First-principles data

Calculations on Ba2TlIO6 (space group R-3) with MS-PBEl yield a ΔH_f of -1.55 eV atom⁻¹.
Calculations on TaRhNiMn (space group I-4m2) with MACE-MPA-0 (machine-learned potential) (remark: not the ground state) yield a stiffness matrix element C44 of 105.5 GPa, a VRH Poisson's ratio of 0.313, a polycrystalline longitudinal sound velocity of 4.883 km/s, a polycrystalline transverse sound velocity of 2.548 km/s and a Debye temperature Θ_D from the average sound velocity of 352.4 K.
Calculations on ZnHg5Se4Te2 (space group P3m1) with DFT (r2SCAN) yield a density of 7.470 g/cm³, an average nearest-neighbor distance of 2.668 Å, a lattice parameter a of 4.394 Å, a unit-cell parameter c of 21.79 Å and an average distance from the Zn site to its 4 nearest neighbors of 2.625 Å.
Calculations on AgRbBi2S4 (space group C2) with DFT (r2SCAN) (remark: without LO-TO splitting) yield a maximum zone-center phonon frequency (no LO-TO splitting) of 304 cm⁻¹.